1. NiPdO₃ (P2₁/c): r²SCAN+U density 7.13 g/cm³
2. Ag₃AuIn₂Ga₂Te₈ (P4̄): HSE06 calculated band gap 0.89 eV
3. ordered Hg₀.₅Cd₀.₅Te(100) (P4̄m2): r²SCAN+rVV10 surface energy 0.31 J/m²
4. Tl₂Cd₃Te₄(011) (Ibam): r2SCAN surface energy 0.22 J/m²
5. lead disulfide (PbS₂) (P3̄m1): HSE06 with spin-orbit coupling where it matters mean electron effective mass 0.33 electron masses
6. MnFeSi₂ (P2₁), double counting: fixed, bands: r2scan, kelvin: 600: r²SCAN+DMFT at 600 K with a fixed double counting, paramagnetic, with an assumed rate for phonons resistivity at 600 K by DMFT 238 μΩ cm
7. V₃SiN (Cmcm): r2SCAN density 5.76 g/cm³, energy above competing phases 31 meV/atom, cohesive energy 5.60 eV/atom, states at Fermi level 0.54 per eV per atom
8. LuTaB₄(101̄2) (P6/mmm): r2SCAN surface energy 2.74 J/m²
9. RaCu₂O₄ (Cmmm), temperature: 300: r2SCAN lattice thermal conductivity along c at 300 K by the Boltzmann equation in r2SCAN 4.87 W/(m K)
10. Cs₂TiMo₃O₁₂ (C2): r2SCAN net magnetic moment 0.00 μB per atom
11. AlSiSe (R-3m): r²SCAN+rVV10 net magnetic moment 0.00 μB per atom
12. Sr₄Sb₂Te (I4̄2d): r²SCAN+rVV10 volume 35.1 Å³ per atom